Computed values

## RbGaP (C2/m)
DFT-PBEsol results
E_f: -0.40 eV/atom

## monoclinic BaIrRhGa5 (C2/m)
r2SCAN+SOC results
remark: doubtful: it includes the strain energy of another functional's geometry
E_f: -0.58 eV/atom

## orthorhombic TaNb2W2Si10 (Fmmm)
DFT-PBEsol results
E_f: -0.51 eV/atom

## monoclinic copper(II) hexafluorozirconate (C2/m)
DFT-r2SCAN results
E_f: -3.17 eV/atom

## orthorhombic KIn2F7 (Cmmm)
PET-MAD-S 1.6 (machine-learned potential) results
E_f: -2.92 eV/atom

## Ba2ZnHg3Al2Ge2 (C2)
DFT-PBEsol results
E_f: -0.40 eV/atom

## HfTa3C2 (P-3m1)
SCAN+rVV10 results
remark: doubtful: it includes the strain energy of another functional's geometry
E_f: -0.64 eV/atom

## monoclinic Ca3MgGe8O20 (Pm)
SevenNet-0 (machine-learned potential) results
E_f: -2.07 eV/atom

## monoclinic Y2IrGe (P2_1/m)
optPBE-vdW results
remark: doubtful: it includes the strain energy of another functional's geometry
E_f: -0.91 eV/atom

## orthorhombic LiTlSSe (I2_12_12_1)
MACE-MPA-0 (machine-learned potential) results
E_f: -0.63 eV/atom

## orthorhombic Ce2Cu2O2TeS (Imma)
SOGGA results
remark: doubtful: it includes the strain energy of another functional's geometry
E_f: -1.83 eV/atom

## cubic In4Sb3P (P-43m)
DFT-r2SCAN results
E_f: -0.24 eV/atom

## orthorhombic Sc6NiZn5 (Cmmm)
SOGGA results
remark: doubtful: it includes the strain energy of another functional's geometry
E_f: -0.38 eV/atom

## La3Zn2Al (P4/mmm)
DFT-HSE06 results
remark: doubtful: it includes the strain energy of another functional's geometry
E_f: -0.37 eV/atom

## hexagonal ScPdP (P-62m)
DFT-HSE06 results
remark: doubtful: it includes the strain energy of another functional's geometry
E_f: -1.44 eV/atom

## orthorhombic Zr6Sc2Si (Immm)
DFT-r2SCAN results
E_f: -0.14 eV/atom